{"formula": "gaseous Sb(CF3)Cl2", "case": "name: dichloro(trifluoromethyl)antimony", "xc": "PBE0-D3(BJ)//ωB97X-D3(BJ)", "remark": "not checked against measurements", "ionization energy without geometry relaxation [eV]": 10.23, "adiabatic ionisation energy [eV]": 9.69, "vertical electron affinity (VEA) [eV]": 0.65, "electron affinity E(optimized neutral) − E(optimized anion) [eV]": 1.99, "vertical photodetachment energy of the anion [eV]": 3.64}
{"formula": "gaseous Hf(MeCp)2(OMe)", "case": "name: methoxobis(methylcyclopentadienyl)hafnium", "xc": "r2SCAN-D4//ωB97X-D3(BJ)", "remark": "not checked against measurements", "ionization energy without geometry relaxation [eV]": 5.44, "adiabatic ionisation energy [eV]": 5.37}
{"formula": "gaseous Mo(PF3)2", "case": "name: bis(trifluorophosphine)molybdenum", "xc": "r2SCAN-D4//ωB97X-D3(BJ)", "remark": "not checked against measurements; a ground state's spin is unsure", "ionization energy without geometry relaxation [eV]": 7.63, "adiabatic ionisation energy [eV]": 6.89, "vertical electron affinity (VEA) [eV]": 1.40, "electron affinity E(optimized neutral) − E(optimized anion) [eV]": 1.87}
{"formula": "gaseous GeCl(NH2)3", "case": "name: triaminochlorogermane", "xc": "PBE0-D3(BJ)//ωB97X-D3(BJ)", "remark": "not checked against measurements", "ionization energy without geometry relaxation [eV]": 9.57, "adiabatic ionisation energy [eV]": 8.77, "electron affinity E(optimized neutral) − E(optimized anion) [eV]": 0.09, "vertical photodetachment energy of the anion [eV]": 2.27}